Simulation summary

beta-Ga2O3 [C2/m], Be on Ga's site next to In on Ga's site, charge 0, spin 1/2, on the Ga site with 4 O at a mean 1.84 Å and the Ga site with 6 O at a mean 2.00 Å, about C1 symmetry, nucleus: Ga with 4 O at 1.83 to 1.87 Å, 3.15 Å from the atom with the most spin by DD-PBE0 on HSE06 geometries (remark: the isotropic part lacks core polarization) -> A<sub>iso</sub>(⁶⁹Ga) -6.77 MHz, dipolar hyperfine coupling T(⁶⁹Ga) (A∥ = A<sub>iso</sub> + 2T) 0.50 MHz
wurtzite GaN [P63mc], Fe on Ga's site next to P on N's site, charge +1, spin 2, about C3v symmetry, nucleus: Ga with 4 N at 1.96 Å, 5.58 Å from the atom with the most spin by hybrid DFT (HSE06) (remark: may be spin-contaminated; the isotropic part lacks core polarization) -> A<sub>iso</sub>(⁶⁹Ga) -1.66 MHz, dipolar hyperfine coupling T(⁶⁹Ga) (A∥ = A<sub>iso</sub> + 2T) 0.07 MHz